First-principles data

| compound | case | theory | remark | result |
|---|---|---|---|---|
| H-covered Ge(110) with one adatom bound to each topmost Ge | etch step (*Ge)(*GeH)2GeF + H2O(g) → (*GeH)2GeF(OH) + *GeH (H2O breaking the Ge-Ge back bond), 1.36 nm² supercell | RPBE//r2SCAN+rVV10 | r2SCAN+rVV10 missed its lab check on barriers | forward barrier from the adsorbed state 1.47 eV; barrier height relative to the separated reactants 1.43 eV; reverse barrier 0.86 eV |
| Si0.5Ge0.5(100)-(2×1), with one Cl on each dimer atom | etch step (*Ge)GeCl3 + HCl(g) → *GeH + GeCl4(g) (HCl breaking the last Ge-Ge back bond; once the site has reacted with 2 Cl2), at the Ge that starts bonded to Cl at 2.17, Cl at 2.17, Cl at 2.18 and Ge at 2.57 Å, whose 2.57 Å bond breaks, 1.22 nm² cell | HSE06-D3(BJ)//r2SCAN+rVV10 | r2SCAN+rVV10 missed its lab check on barriers; includes the strain of a crowded layer; one random arrangement of the alloy | forward barrier from the adsorbed state 0.83 eV; barrier height relative to the separated reactants 0.61 eV; max(E_later − E_earlier) over all pairs of states on the reaction pathway, desorption included 0.83 eV |
| Ta(110) with a terrace F density of 3.3 per nm² | etch step *TaF3 + *F → TaF4(g) (the Ta is an adatom, and takes F from the terrace), surface unit cell of 1.23 nm² | RPBE//r2SCAN+rVV10 | not checked against measurements; a lower path may exist; its electronic state is in doubt | activation barrier relative to the initial state 0.60 eV |
| amorphous-phase LaAlO3 | reaction La-O + CH3OH → La-OCH3 + H-O of one molecule with one La-O bond, one typical site: 2.33 Å bond, attacked La with 7 O neighbors, leaving O with 1 Al and 2 La neighbors, angles to the bond 98° and 131° | rev-vdW-DF2 on r2SCAN+rVV10 geometries | barely checked against measurements; a learned potential made the glass; other bonds change too; probably about 0.2 eV too low, to judge by coupled cluster on molecules; the search is unsure in glasses with a metal; the attacked bond doesn't fully break; a higher saddle may lie on the way | activation energy relative to the molecule's lowest-energy state next to the bond 0.90 eV |
| otherwise clean AlSb(110) | reaction Cl* + H* → HCl(g) (recombinative desorption) at two top atoms that face each other across a trough (Al-Cl and Sb-H), 1.61 nm² cell | RPBE//r2SCAN+rVV10 | r2SCAN+rVV10 missed its lab check on barriers; a lower path may exist; no saddle was found | activation energy Ea 0.86 eV |
| β-Si3N4(0001) with 6.0 NH2 and 6.0 NH per nm² | reaction N-H* + SnCl4 → N-SnCl3* + HCl (first ligand exchange), 1.50 nm² cell | RPBE//r2SCAN+rVV10 | r2SCAN+rVV10 missed its lab check on barriers | forward barrier from the adsorbed state 1.21 eV; ETS relative to the separated reactants 1.31 eV; reverse barrier from the adsorbed products 0.09 eV; overall barrier Eb (biggest climb from any state to a downstream state, up to and including desorption) 1.31 eV |
| bare Co(0001) | reaction TiCl3* → TiCl2* + Cl* (further dissociation; following TiCl4 → TiCl3* + Cl*; the grafted Ti is bonded to seven Co of the surface), 0.84 nm² cell | rev-vdW-DF2//r2SCAN+rVV10 | not checked against measurements | activation energy Ea 0.41 eV; reverse barrier 0.14 eV |
| α-cristobalite SiO2(101) with 4.9 single silanols per nm² | reaction Y-O-H* + SiMe3(NMe2) → Y-O-SiMe3* + HNMe2 (next cycle's ligand exchange; following O-H* + YCp3 → O-Y(C5H5)2* + CpH and then O-Y(C5H5)2* + H2O → O-Y(C5H5)(OH)* + CpH and then O-Y(C5H5)(OH)* + H2O → O-Y(OH)2* + CpH; the grafted Y is bonded to three O and one OH of the surface), 1.63 nm² cell | HSE06-D3(BJ)//r2SCAN+rVV10 with a ωB97M-V cluster correction | r2SCAN+rVV10 missed its lab check on barriers; a barrierless path may exist; a surface group had already gained or lost an atom, unlike in the equation; the reference surface relaxed to a lower form; the starting fragment isn't quite the equation's | forward barrier from the adsorbed state 1.35 eV; ETS relative to the separated reactants 0.58 eV; reverse barrier from the adsorbed products 1.89 eV; overall barrier Eb (biggest climb from any state to a downstream state, up to and including desorption) 1.35 eV |